DFT-HSE06 gives Sr3Al2Cd4 (C2/m) a DOS within ~0.2 eV of EF of 0.402 states/eV per atom. optB86b-vdW gives Fe6GaTl (P4/mmm) a DOS within ~0.2 eV of EF of 0.475 states/eV per atom, a spin polarisation near the Fermi level of -55.14 % and a maximum site-projected spin moment of 2.448 Bohr magnetons. r2SCAN+SOC predicts that Pt5Cu (P-62m) has a DOS within ~0.2 eV of EF of 1.473 states/eV per atom. LDA+SOC gives CePt2Al3 (P6/mmm) a DOS within ~0.2 eV of EF of 1.214 states/eV per atom.